Calculated properties

Hf on Si's site near the interface of Hf0.5Zr0.5O2/SiO2 on Si(001) (0.8 Å into the amorphous SiO2 from interface 2, the first interface of SiO2 with Hf0.5Zr0.5O2, at a site bonded to 4 O) was studied in hybrid DFT (HSE06) (remark: one site in one model; shallow levels aren't counted), where its stable charge state throughout the Si band gap equals 0.00 e. thermal ALD of TaSi2 on Si-terminated TaSi2(10-12) from TaH3Cp2, then Si2H6 (doses: 10 Pa for 2 s then 100 Pa for 10 s, with 5 s purges) was studied in a mean-field microkinetic model on optB88-vdW//rev-vdW-DF2 (worse than guessing on published processes) (remark: this model missed its lab check; the model has no sink for the precursor's carbon, so any that stays limits growth; saturation is unsure, as dense layers rebuild the surface; no growth of TaSi2, with solid SiC favoured; that may be false, as this functional puts deposition too far uphill), where its net growth per cycle of silicon at a deposition temperature of 100 °C equals 0.00 atoms/nm², its net growth per cycle of tantalum at a deposition temperature of 100 °C equals 0.00 atoms/nm², its net growth per cycle of silicon at a deposition temperature of 200 °C equals 0.00 atoms/nm², its net growth per cycle of tantalum at a deposition temperature of 200 °C equals 0.00 atoms/nm², its net growth per cycle of silicon at a deposition temperature of 300 °C equals 0.00 atoms/nm² and its net growth per cycle of tantalum at a deposition temperature of 300 °C equals 0.00 atoms/nm². Within HSE06-D3(BJ)//r²SCAN+rVV10, the ligand transfer F* + SiBr4 → Br* + SiFBr3, which hands Br to a top Zr atom (originally bonded to 5 F and 3 O) on m-ZrO₂(-111) fluorinated to 18.0 F per nm² (1.33 nm^2 surface supercell) (remark: not checked against measurements; the starting site has a lower form; the surface is metastable, as it has a lower form) is found to have a binding energy of the reactant on the surface before reaction (negative if bound) of -0.71 eV, a reaction energy with products still adsorbed, relative to the separated reactants of -0.36 eV and a reaction energy ΔE = E(separated products) − E(separated reactants), lowest-energy surface structure found of -0.15 eV. initially bare c-TaN(100), with 2.6 N per nm² each exchanged for 2 O (0.77 nm^2 surface supercell) was studied in r²SCAN+rVV10 (remark: a rebuilt layer, which a real surface needn't reach; r2SCAN+rVV10's magnetism here may be an artefact; the starting surface has a lower form), where its mean QTAIM (Bader) atomic charge of added O bonded to 2 Ta equals -1.18 e and its r(O-Ta), average bond length for added O atoms bonded to 2 Ta equals 1.916 Å. Within DFT-PBEsol, a self-supporting film (orientation (0001), thickness 1.19 nm) of Co [P6₃/mmc, #194] (6 atomic layers thick, top surface covered by an ordered hydrogen overlayer at 9.6 atoms nm⁻², T = 300 K, current ∥ [11-20]) (remark: not checked against measurements) is found to have a ballistic Landauer conductance per unit width at μ − E_F = -0.2 eV of 14.1 G₀/nm, a ballistic Landauer conductance per unit width at μ − E_F = -0.1 eV of 14.7 G₀/nm, a ballistic Landauer conductance per unit width at μ − E_F = +0.1 eV of 15.8 G₀/nm and a ballistic Landauer conductance per unit width at μ − E_F = +0.2 eV of 16.8 G₀/nm. Y,Gd-codoped polar orthorhombic (Pca2_1) ZrO₂ with Y on 3.12% and Gd on 3.12% of the cation sites and compensating vacancies on 1.56% of the O sites (zero external stress, single Zr₃₀YGdO₆₃ SQS cell, concerted ferroelectric switching by O migration across the cation layers via Pbcm) was studied in r²SCAN+rVV10 (remark: not checked against measurements), where its ferroelectric switching barrier equals 130.6 meV per formula unit, its reaction energy of polarization switching, E_final − E_initial, without dopant rearrangement equals 2.6 meV per formula unit and its P_s = ΔP/2 along the c axis equals 66.4 μC cm⁻². The recoil ejection of Cl from the surface of initially bare Si(100), with buckled dimers (p(2×2)), then modified (added Cl: 10.2 per nm²) (kick along the outward normal to the Cl atom, which has 1 Cl-Si bond to the surface and is outermost, 1.18 nm² cell at 0 K, one trajectory after a recoil of 3.683 eV) was studied in r²SCAN molecular dynamics, where its increase in potential energy at t = 13.4 fs equals 0.58 eV, its increase in potential energy at t = 25.2 fs equals 1.16 eV, its increase in potential energy at t = 46.36 fs equals 1.66 eV, its increase in potential energy at t = 81.38 fs equals 2.46 eV, its increase in potential energy at t = 152.93 fs equals 2.83 eV and its increase in potential energy at t = 220.49 fs equals 2.66 eV. Within r²SCAN+rVV10, a restructured amorphous SiO₂ surface bearing free OH groups following uptake of 0.7 HF per nm² (1.45 nm^2 surface supercell) (remark: a rebuilt layer, which a real surface needn't reach; from a provisional projection; one patch of a glass that a learned potential made) is found to have an average F–Si ICOHP of added F bonded to 1 Si of -9.18 eV and a mean fluorine–silicon bond order (ICOBI) for added fluorine bound to 1 Si of 0.69. A C atom (in a molecule with no bond to the surface; bonded to H and 2 C; one of 5 alike) of intact adsorbed aniline on ruthenium (0001) bearing a complete H adlayer in the fcc positions (at a coverage of 0.99/nm²) was studied in r²SCAN ΔSCF on r²SCAN+rVV10 geometries (remark: its lab check passed, but had no case like this), where its C 1s core-level binding energy (CLBE, Fermi-level reference, aligned to one measured peak) equals 283.83 eV. Within DFT (r2SCAN), magnesium at the coincidence-lattice interface between the (001) faces of Cu and TiN (solute replacing the most open Cu atom, one per 0.83 nm², 13:9 surface-cell coincidence, 33.7° rotation, strain on TiN 1.5% and 1.5%) (remark: not checked against measurements; an idealized interface, with no sites tried inside the TiN) is found to have a segregation energy from substitutional solution in bulk copper (negative when the solute is bound) of -0.71 eV. Oxygen vacancies in Mg1 O1 [Fm-3m, #225] (charge state +2) was studied in HSE06 (partly with r²SCAN force constants) + T-matrix (remark: not checked against measurements; the defect's scattering is probably a little low; a charged defect's resonance can depend on the cell's size; a lower structure may have been missed; this charge state may not be the stable one), where its minimum resonant phonon-scattering frequency, sharp or broad, from the phase shifts δ(ω) equals 9.8 THz. A substitutional barium impurity at the boron site (Ba_{B}) in zinc-blende BP was studied in DFT (r2SCAN), where its unpaired electron number in the q = +1 state equals 0.0, its unpaired electron number in the q = 0 state equals 1, its unpaired electron number in the q = -1 state equals 0.0 and its on-site magnetic moment of Ba in the 0 charge state, integrated over the PAW sphere equals 0.01 μ_B. Within HSE06 on r²SCAN geometries, a Ga atom (bonded to 5 O; to 4 O without the defect; 2.40 Å from the defect) at interstitial H (charge +1; as a hydroxyl; nearest metals Ga at 2.3 Å, Ga at 2.4 Å, Ga at 2.6 Å, Ga at 3.3 Å and Ga at 3.3 Å) in Ga-Zn-O in the amorphous phase (Ga:Zn at. ratio 2:1) (remark: such values missed their lab check; a learned potential made the glass) is found to have a quadrupole interaction constant C_Q of the ⁷¹Ga nucleus of -11.3 MHz. Within r²SCAN ΔSCF on r²SCAN+rVV10 geometries, an Al atom (bonded to O and 2 C, and to F of the surface) of intact adsorbed AlMe2(OiPr) on amorphous Al₂O₃ surface with F at an areal density of 7.2 atoms/nm² (at a coverage of 0.90/nm²) (remark: its lab check passed, but had no case like this; one small patch, and a learned potential made the glass; the surface is metastable, as it has a lower form; a bond of the surface opens) is found to have an Al 2p3/2 core-level shift with respect to the substrate line of -1.32 eV, an Al 2p3/2 XPS shift due to initial-state effects, measured from the substrate's own peak of -1.57 eV and a final-state (screening) contribution to the Al 2p3/2 binding energy shift from the substrate line of 0.25 eV. Ru at the grain boundary of a Σ3 (112)[1-10] symmetric tilt bicrystal of fcc Ir (occupying Ir lattice sites, 5.52 solutes per nm²) was studied in PBEsol + Landauer transport (remark: the same calculation in r2SCAN missed its lab check on pure metals' clean boundaries; the solute hardly binds there; the solute's site lies off the boundary plane; may not be converged), where its impurity-induced excess boundary resistance (resistance × area) equals 0.047 fΩ m², its area-specific resistance equals 0.610 fΩ m², its mean electron reflectivity equals 55.1 % and its area-normalized Landauer conductance equals 0.9039 ×10¹⁵ S/m². Within transition-state theory on HSE06-D3(BJ)//r²SCAN+rVV10, the reaction AsH2C(CH3)3(g) + CH3* → AsHC(CH3)3* + CH4(g) (exchange with a surface group; the molecule's H atom bonds to the surface group's C atom, and the rest of the molecule stays on the surface) at a surface In atom on otherwise clean InP(111)A 2×2 surface (H on an adjacent P, 1.80 nm² surface cell) (remark: not checked against measurements) is found to have a lg(k/s⁻¹), adsorbed state → TS, at 400 °C of 5.5, a lg(k/s⁻¹), adsorbed state → TS, at 550 °C of 6.7 and a lg(k/s⁻¹), adsorbed state → TS, at 700 °C of 7.6. Within hybrid DFT (HSE06), a Si vacancy near the interface of SiO2 on Si(111) (4.0 Å into the Si from interface 1, at a site bonded to 4 Si) (remark: one site in one model; this method missed its lab check) is found to have an isotropic 29Si hyperfine splitting constant of the atom bearing the most spin density, in the +1 charge state of -154.7 MHz. An O atom (bonded to 2 In and 1 Ga; 3.42 Å from the defect) at interstitial H (charge -1; as a hydroxyl; nearest metals Ga at 2.4 Å, In at 2.5 Å, In at 2.7 Å, In at 2.9 Å and In at 3.0 Å) in amorphous In-Ga oxide (In:Ga = 2:1) was studied in LAK on r²SCAN geometries (remark: such values missed their lab check; a learned potential made the glass; the structure isn't a minimum in HSE06; it may ionize in a larger cell; metals trap two of the electrons, and in HSE06 such forms are almost never as stable as charge +1), where its C_Q (e²qQ/h) of ¹⁷O equals 4.48 MHz. An In atom (bonded to 5 O at 2.11 to 2.23 Å) in In-Zn-O in the amorphous phase (In:Zn at. ratio 5:1) (pristine, quenched model 6) was studied in DFT (r2SCAN) (remark: such values missed their lab check, which had only other elements; a learned potential made the glass), where its ¹¹⁵In NQCC (C_Q) equals -154 MHz and its quadrupolar asymmetry parameter η_Q equals 0.88. N2 adsorbed on chlorinated rutile TiO2(110), with 2.6 terminal Cl and 2.6 bridging Cl per nm² (coverage 0.87 per nm², intact) was studied in ωB97M-V//r²SCAN+rVV10 (remark: not checked against measurements; depends on the slab's thickness), where its adsorption energy, defined as E(adsorbate/surface) − E(surface) − E(free adsorbate) equals -0.43 eV. The reaction Si-C + CH3OH → Si-OCH3 + H-C of one molecule with one Si-C bond in amorphous SiBCN (hydrogen content 8 at.%, cell composition Si₂₈B₂₄N₅₄C₈H₁₀) (at one 1.82 Å bond picked for a low transition state, with the attacked Si bonded to 3 N and 1 C, and the leaving C to 1 B and 2 Si at angles of 106° and 133° to the bond, in the product) was studied in r²SCAN+rVV10 (remark: the glass is a bond-switching model; other bonds change too; the attacked bond doesn't fully break), where its attacked-Si Bader charge equals 3.08 e, its leaving C Bader charge equals -2.02 e, its Bader effective charge of the O atom originating from the molecule equals -1.35 e and its AIM charge on the hydrogen atom being transferred equals 0.07 e. An O atom (bonded to 1 In and 2 Zn at 1.83 to 2.08 Å) in a-In–Ga–Zn–O with cation ratio In:Ga:Zn = 1:3:2 (pristine, quenched model 8) was studied in DFT (r2SCAN) (remark: such values missed their lab check; a learned potential made the glass), where its C_Q (e²qQ/h) of ¹⁷O equals 5.22 MHz and its quadrupolar asymmetry parameter η_Q equals 0.65. gaseous SePhCl (name: chloro(phenyl)selenium) was studied in binary-encounter-Bethe (BEB) theory on Hartree-Fock orbitals with an ωB97M-V threshold (remark: this method missed its lab check), where its peak electron-impact total ionization cross section (TICS) equals 19.4 Å². Hf on In's site next to interstitial O in bixbyite In2O3 [Ia-3] (in its lowest form at each charge) was studied in DD-r²SCAN (remark: the pair may not be bound; the supercell may bias an open shell's anisotropy; not checked against measurements), where its lowest (most negative or least positive) strain derivative of the formation energy among defect orientations, (001) biaxial tension, charge state +2, Fermi level at the valence band maximum equals -130 meV/%, its upper bound over defect orientations of the formation energy change per unit tensile biaxial strain in the (001) plane, charge +2, Fermi level at VBM equals -76 meV/%, its dE_f/dε for uniaxial stress ∥ [110] (ε > 0 in tension, q = +2, E_F = E_VBM, min. over orientations) equals -73 meV/% and its max. dE_f/dε over orientations (uniaxial stress ∥ [110], tensile ε > 0, q = +2, E_F = E_VBM) equals -14 meV/%.